The reaction 1/2 Br2(g) → Br(surface) on initially bare Mo(110), after adsorbing 7.2 Br per nm² (0.84 nm² cell) was studied in r2SCAN+rVV10 (remark: this method missed its lab check), where its average reaction energy from zero to this coverage equals -2.88 eV and its average reaction energy from 4.8 per nm² to this coverage equals -2.48 eV.

subsurface S interstitial at the Si-terminated (112) surface of tetragonal MoSi2 (1.2 S atoms/nm², most stable site 2.15 to 4.3 Å deep) was studied in BEEF-vdW on rescaled rev-vdW-DF2 geometries (remark: the same calculation in rev-vdW-DF2 missed its lab check on pure metals; metastable, as a structure with a displaced host atom lies over 1 eV lower), where its S absorption energy relative to H2S(g) − H2(g) (negative if exothermic) equals 5.40 eV and its energy difference ΔE with respect to S at the surface adsorption site equals 6.65 eV.

Within PBEsol on r2SCAN geometries, H interstitial at the (111) intrinsic stacking fault in cubic Cu [Fm-3m] (remark: not checked against measurements) is found to have a ΔE_seg, most favourable site in the fault, negative values favouring segregation of -0.053 eV.

Sc substituting for Al at the Al3Sc(111)/N-terminated TiN(111) coincidence interface (most stable site, one antisite atom per 0.87 nm², matched at 1:4 surface cells, rotated by 0°, TiN strained by -3.4% and -3.4%) was studied in r2SCAN (remark: an idealized interface, with no sites tried inside the TiN), where its minimum Sc-N separation at the Sc antisite equals 2.10 angstrom, its minimum Sc-Al separation at the Sc antisite equals 2.87 angstrom, its μ_Hirshfeld of the Sc antisite equals 0.00 μB and its Voronoi-partitioned volume per atom for the Sc antisite atom equals 13.7 Å³.

Within ωB97M-V//ωB97X-D3(BJ), gaseous SeCl (name: selenium monochloride) is found to have a weight of Se-centered 4p orbitals in the vertical-ionization hole orbital of 83 %, a weight of Cl-centered 3p orbitals in the vertical-ionization hole orbital of 16 % and a r_rms (ionized orbital, vertical ionization) of 1.6 angstrom.

Within r2SCAN, a magnesium interstitial defect in GaN is found to have a Mg–N nearest-neighbour bond length for charge +2 of 2.03 angstrom.

cation-codoped polar orthorhombic ZrO2 containing In (6.25% of cation sites) and Nb (6.25% of cation sites) (stress-free, one quasi-random Zr28In2Nb2O64 cell) was studied in r2SCAN (remark: not checked against measurements), where its a-axis lattice constant equals 5.288 angstrom, its lattice parameter b equals 5.063 angstrom and its unit-cell dimension along the c axis equals 5.096 angstrom.

Within ωB97M-V/SMD//B3LYP-D4 with no outer waters, the aqueous species GeCl(H2O)2⁺ (trigonal pyramidal, singlet) is found to have a Ge–Cl Wiberg bond index of 0.91 and a Ge–O(water) Wiberg bond order of 0.45.

Within HISS, an N dangling bond (backed by three Ga) near the interface of Si3N4 on the polar faces of GaN (1.0 Å into the GaN from interface 2, the N face, (000-1), of GaN against Si3N4, Fermi level at the VBM of GaN, against H2 molecules) (remark: one site in one model; the defect moves or rebonds away from this site; not checked against measurements) is found to have a defect formation energy from the H-passivated site, charge state +1 of 0.04 eV and a defect formation energy from the H-passivated site, charge state -1 of 3.40 eV.

an Sc_Al + O_N complex at the (10-10)-plane 180° domain wall in wurtzite AlN (the zigzag inversion boundary IDB*, charge +1, defect at (0.333, 0.667, 0) and (0.667, 0.333, 0) of the non-polar parent's cell, one defect per 93 Å² of wall) was studied in LDA on r2SCAN+rVV10 geometries (remark: not checked against measurements; uncorrected for its images' field, which can attract the wall), where its defect–domain-wall binding energy (positive = attractive) equals 0.101 eV and its abs(ΔE) between the two domains equals 0.000 eV.

A Ga atom (neighbours O at 1.86, 1.91, 1.95, 1.97 and 2.02 Å; H at 1.90 Å; nearest metal Zn at 2.86 Å; 1.9 Å from the defect) at interstitial H (charge 0; as H on metal; nearest metals Ga at 1.9 Å, Zn at 2.6 Å, Ga at 2.7 Å, Ga at 2.8 Å and In at 2.9 Å) in amorphous indium gallium zinc oxide with an atomic ratio of In:Ga:Zn = 2:1:1 was studied in LAK on r2SCAN geometries (remark: a learned potential made the glass; the isotropic part lacks core polarization; this form is never the stable one in HSE06), where its isotropic ⁶⁹Ga hyperfine interaction A_iso equals -229 MHz, its smallest-magnitude principal value of the ⁶⁹Ga hyperfine tensor equals -206 MHz, its intermediate-magnitude principal value of the ⁶⁹Ga hyperfine tensor equals -239 MHz and its ⁶⁹Ga hyperfine tensor eigenvalue of greatest magnitude equals -241 MHz.

the gas-phase dissociative ionization e⁻ + EtCp → C7H8⁺ (SMILES CCC1=CC=C[C]1) + H + 2 e⁻ (parent molecule: ethylcyclopentadienyl radical) was studied in r2SCAN-D4//ωB97X-D3(BJ) (remark: not checked against measurements; a ground state's spin is unsure), where its 0 K thermochemical limit for the reaction equals 12.57 eV.

the reaction Ru(acac)2(CO)2* → Ru(acac)(CO)2* + acac* on Ru(0001) (acac: acetylacetonate) was studied in RPBE//rev-vdW-DF2 (remark: this method puts whole depositions too far uphill), where its ΔEr (each adsorbed species calculated separately) equals -0.88 eV.

The reaction O-H* + MoOCl4 → O-MoOCl3* + HCl on amorphous Si2N2O functionalized with NH2 at 1.7/nm², OH at 3.4/nm² and NH at 3.4/nm² (1.18 nm² cell) was studied in optB88-vdW//r2SCAN+rVV10 (remark: not checked against measurements; its edge-sharing tetrahedra may be unusually reactive; one patch of a glass that a learned potential made; the adsorbed by-product has given its proton to another atom; the slab has a lower form), where its reaction energy from the separated reactants to the adsorbed products equals -1.25 eV and its desorption energy of the gaseous by-product equals 0.68 eV.

Within HSE06 on r2SCAN geometries, an H atom (neighbours Ga at 1.63 Å (which has 3 O), Zn at 1.97 Å (3 O); nearest O at 2.72 and 2.87 Å) at an O vacancy holding one H (charge +1; as H on metal; the missing O was bonded to 1 Ga and 3 Zn; nearest metals Ga at 1.8 Å, Zn at 1.9 Å, Zn at 2.9 Å, Zn at 3.1 Å and Ga at 3.3 Å) in a-InGaZnO4 cooled at a rate of 3 × 10¹² K/s (remark: such values missed their lab check, which had only other elements; a learned potential made the glass; includes a lasting rearrangement of the glass) is found to have a ²H QCC (C_Q) of 0.065 MHz and an EFG asymmetry parameter η of 0.20.

Within r2SCAN, interstitial B at the metastable form of the coincidence interface of Al-terminated θ-CuAl2(001) with N-terminated WC-type TaN(0001) (most stable interstitial site, one solute atom per 1.08 nm², matched at 3:15 surface cells, rotated by 15°, TaN strained by 0.1% and -3.7%) (remark: not checked against measurements; an idealized interface, with no sites tried inside the TaN; the clean interface may be only metastable; a lower structure may exist) is found to have a segregation energy referenced to an interstitial site in bulk CuAl2 (negative values favor segregation) of -0.43 eV.